A N_O center in wurtzite ZnO (neutral, 1 unpaired electron) was studied in HSE06, where its minimum principal value of the onsite force-constant tensor Φ_ii of the nitrogen atom equals 8.2 eV/Å², its on-site force constant of N along the intermediate principal axis equals 10.3 eV/Å² and its on-site force constant of N along the stiffest direction equals 11.7 eV/Å².